DFT results

| compound | symmetry | system | method | remark | surface energy γ [J m-2] |
|---|---|---|---|---|---|
| monoclinic KHS | P2_1/m, #11 | (010) surface plane, 4.9 Å thick layer | PBE | doubtful: it includes the strain energy of another functional's geometry | 0.2 |
| tetragonal Rb2ClI | P4/mmm, #123 | (110) surface plane, 14.6 Å thick layer | r²SCAN+rVV10 | doubtful: it includes the strain energy of another functional's geometry | 0.2 |
| cubic CoTi | Pm-3m, #221 | (110) surface plane, 4.2 Å thick layer | PBEsol | doubtful | 2.0 |
| orthorhombic TiCoSi | Pnma, #62 | (100) surface plane, 12.2 Å thick layer | PBEsol | doubtful: it includes the strain energy of another functional's geometry | 2.9 |
| Na3LiI4 | R-3m | (10-10) surface, 5.2 Å film | PET-OMat-S (machine-learned potential) | - | 0.1 |
| FeAs2 | Pnnm | (010) surface, 9.0 Å film | PBE | doubtful | 1.3 |
| monoclinic TiO | - | (010) surface plane, 4.1 Å thick layer | MACE-MPA-0 (machine-learned potential) | - | 0.9 |
| chalcopyrite CuAlS2 | I-42d, #122 | (110) surface plane, 3.7 Å thick layer | LDA | doubtful: it includes the strain energy of another functional's geometry | 0.6 |
| hexagonal CrN | P-6m2, #187 | (11-20) surface plane, 9.4 Å thick layer | PBE | - | 2.5 |
| rhombohedral Si9C | R3m, #160 | (11-20) surface plane, 7.4 Å thick layer | Tersoff (force field) | - | 1.0 |
| Mn2SeTe | R3m | (11-20) surface, 8.5 Å film | PBEsol | not the ground state | 0.4 |
| monoclinic K3GaP2 | C2/c, #15 | (110) surface plane, 14.6 Å thick layer | PET-OMat-S (machine-learned potential) | - | 0.2 |